(110) face of tantalum with one boron atom incorporated substitutionally in its first atomic layer, B displaced from the lattice site after relaxation
functional: RPBE on rescaled rev-vdW-DF2 geometries
remark: the same calculation in rev-vdW-DF2 missed its lab check on pure metals
substitution energy (B taken from gaseous BH3 minus 3/2 H2, Ta returned to solid Ta): -0.28 eV
segregation energy (from the like site 4.6 Å deep, negative if this site is favored): -1.22 eV

Si in place of one Rh atom 0.8 Å below the Si-terminated MnP-type RhSi(011) surface, lattice constants ordered b < a < c
functional: rev-vdW-DF2
remark: this method missed its lab check on pure metals; metastable, as a structure with a displaced host atom lies lower
substitution energy (Si taken from solid Si, Rh returned to solid Rh): 1.84 eV

substitutional Ge at a lattice site 2.3 Å below the stepped Ru(10-15) surface
functional: r2SCAN+rVV10 on rescaled rev-vdW-DF2 geometries
remark: the same calculation in rev-vdW-DF2 missed its lab check on pure metals
substitution energy (Ge taken from solid Ge, Ru returned to solid Ru): -0.23 eV
segregation energy (from the like site 3.9 Å deep, negative if this site is favored): -0.37 eV

Ti in place of one Si atom in the top plane of the Si-terminated hexagonal MoSi2(10-11) surface
functional: RPBE on rescaled rev-vdW-DF2 geometries
remark: the same calculation in rev-vdW-DF2 missed its lab check on pure metals
substitution energy (Ti taken from solid Ti, Si returned to solid Si): 0.00 eV
segregation energy (from the like site 4.5 Å deep, negative if this site is favored): -0.58 eV